Computed values

[r2SCAN] CaVSbO6 in P-31c: nearest neighbours (V–O) = 1.88 Å, nearest neighbours (Sb–O) = 1.98 Å, nearest neighbours (Ca–O) = 2.40 Å
[r2SCAN] Zr2ZnAl in Cmmm: nearest neighbours (Zr–Al) = 2.95 Å, nearest neighbours (Zr–Zn) = 2.95 Å
[r2SCAN+rVV10] TlSrSCl in R3m: nearest neighbours (Sr–S) = 2.93 Å, nearest neighbours (Sr–Cl) = 2.94 Å, nearest neighbours (Tl–S) = 3.03 Å
[r2SCAN] Fr2RbCmF6 in Fm-3m: nearest neighbours (Cm–F) = 2.27 Å, nearest neighbours (Rb–F) = 2.67 Å, nearest neighbours (Fr–F) = 3.50 Å